According to DFT (r2SCAN), V6InSn (space group Pm-3) has a calculated band gap of 0.00 eV.